First-principles data

Formula, Space group, Case, Method, Result, experiment
K4CdP2, R-3m, +1% uniaxial strain along [0001], MACE-MPA-0 (machine-learned potential), "ΔE vs. the undeformed cell 0.445 meV per atom; σ (uniaxial, tension positive) 0.393 GPa", -
1T-HfS2, -, -1% biaxial strain in the (0001) plane, HSE06 hybrid DFT, theoretical VBM–CBM gap 1.54 eV, unstrained HfS2 (P-3m1): band gap 2.0 eV (indirect)